Q: What does HSE give for a neutral vacant silver site (Vac<sub>Ag</sub>) in Ag2 Ba3 Mg1 in P4/mmm (24-site supercell)?
A: The density of states within about 0.4 eV of the Fermi level is 0.802 states/eV per atom.

Task: estimate the r²SCAN result for Ag1 Sc1 Te2 in P-42<sub>1</sub>m.
Answer: volume 26.9 Å³ per atom

Task: estimate the GGA-PBEsol result for Pb substituting for Sn in CuSbSnS4 in Imma (1 in 4).
Answer: density of states within about 0.4 eV of the Fermi level 0.320 states/eV per atom

Q: What does GGA-PBEsol give for the (001) surface of WPt12 in Im-3 (11.1 Å film)?
A: The density of states within about 0.2 eV of the Fermi level is 1.205 states/eV per atom.

Q: What does LDA give for the (11-20) surface of Mo2Ru3Ni in P-6m2 (8.2 Å film) (remark: doubtful: the run may have ended in a false, metastable or unconverged electronic or spin state)?
A: The magnetic moment is 0.01 μB per atom.

Task: estimate the HISS result for a neutral Sn vacancy (site 1 of 2) in Sn3GeO8 in C222 (36-atom cell) (remark: doubtful).
Answer: computed widest gap near the Fermi level 1.717 eV

Q: What does r²SCAN give for Si1 Te4 Tl2 Zn1 in I-42m?
A: The hole mass (harmonic mean over directions) is 0.574 m_e.

Task: estimate the GGA-PBEsol result for In2 S1 Te2 in Imm2.
Answer: volume 32.0 Å³ per atom

Q: What does SevenNet-0+D3(BJ) (machine-learned potential) give for As2 O1 S1 Se1 in C2/m (remark: doubtful: the cell and its end members may not have kept one structure)?
A: The energy of mixing from As2OS2 and As2OSe2 in the C2/m structure is 8.107 meV/atom.

Task: estimate the LDA result for the Ca2 Ga1 Pd6(0 0 1) surface in C2/m (11.7 Å thin film).
Answer: density of states within about 0.2 eV of the Fermi level 0.381 states/eV per atom

Q: What does LDA give for the (111) surface of Sc6Al2O in Fm-3m (20.2 Å film) (remark: doubtful: it includes the strain energy of another functional's geometry)?
A: The surface energy is 1.56 J/m².

Task: estimate the GGA-PBEsol result for the Al4 Ca1 Pt1(1 1 0) surface in Cmcm (4.0 Å thin film).
Answer: surface energy 1.36 J/m²

Task: estimate the HSE result for a neutral vacant vanadium site (Va<sub>V</sub>) (next to 3 C and 3 N) in C2 N3 Nb3 V2 in P3m1 (40-atom simulation cell, with respect to the elemental phases) (remark: doubtful: it includes the strain energy of another functional's geometry).
Answer: formation energy 4.44 eV

Q: What does r²SCAN give for the Au1 C1 Mn2(11-20) surface in R-3m (8.6 Å thin film)?
A: The density of states within about 0.2 eV of the Fermi level is 0.476 states/eV per atom, the spin polarisation near the Fermi level is -19.11 % and the largest spin moment on one atom is 3.403 μB.

Q: What does GGA-PBEsol give for Ag1 Ba2 Hf1 Li1 S5 in P-1?
A: The mean distance from Ag to its 4 nearest neighbours is 2.517 Å.

Task: estimate the GGA-PBEsol result for the As2 Cr1(0 1 0) surface in Cmc2<sub>1</sub> (17.0 Å thin film).
Answer: surface energy 1.11 J/m²

Task: estimate the HSE result for the Fr2 Nb1 Rb1 Te4(1 0 0) surface in I-42m (13.8 Å thin film) (remark: doubtful: the cells may differ in a second way, such as a distortion that only some of them made, so their differences needn't come from the stated change).
Answer: electron affinity 3.42 eV

Task: estimate the HLE17 result for a neutral vacant silver site (Vac<sub>Ag</sub>) in Ag1 B2 Ba2 O6 in C2/m (66-site supercell).
Answer: density of states within about 0.4 eV of the Fermi level 0.135 states/eV per atom

Task: estimate the r²SCAN result for a zinc atom occupying an aluminum lattice site (Zn<sub>Al</sub>) in Al1 Cu6 Mg1 in P-6m2 (1/6 substitution).
Answer: substitution energy 0.58 eV

Q: What does r2SCAN+rVV10 give for a scandium atom occupying a titanium lattice site (Sc<sub>Ti</sub>) in Sn1 Ti3 in Pm-3m (1/24 substitution)?
A: The density of states within about 0.4 eV of the Fermi level is 1.315 states/eV per atom.

Task: estimate the HSE06+D3(BJ) result for Bi1 F1 S1 in Pnma.
Answer: computed smallest direct gap 2.764 eV

Q: What does r2SCAN+SOC give for a lithium atom occupying a palladium lattice site (Li<sub>Pd</sub>) (site 6 of 7) in B2 Pd13 in P-1 (1/26 substitution)?
A: The density of states within about 0.4 eV of the Fermi level is 0.777 states/eV per atom.

Q: What does r²SCAN give for the F6 Li2 Nb1(10-10) surface in P-31m (17.1 Å thin film)?
A: The mean distance to the nearest neighbour is 1.960 Å, the distance between the film's outermost nuclei is 15.51 Å and the shortest distance between two atoms is 1.853 Å.

Measurements on undoped ZnS (6H, P63mc) find a band gap of 3.84 eV.
Task: estimate the PBEsol+D3(BJ) result for a mercury atom occupying a zinc lattice site (Hg<sub>Zn</sub>) (site 1 of 3) in 6H-ZnS (1/24 substitution).
Answer: computed widest gap near the Fermi level 2.089 eV and computed gap between filled and empty levels 2.089 eV